HSE06 gives Sr2ZrTiO6 (space group Fm-3m) (remark: doubtful: it includes the strain energy of another functional's geometry) a ΔE_mix vs. Pm-3m SrTiO3 and Pm-3m SrZrO3 of 0.108 meV atom⁻¹.